compound, method, remark, reaction enthalpy at 298 K [kJ/mol]
gas-phase reaction Ru(EtCp)Me(CO)2 + H2 → RuHMe(CO)2 + EtCpH, ωB97M(2)//PBE0-D3(BJ), not checked against measurements; far from the other functionals, 264.7
protonolysis reaction BCl3(g) + N2H4(g) → BCl2NHNH2(g) + HCl(g), PW6B95-D3(BJ)//ωB97X-D3(BJ), -, -62.1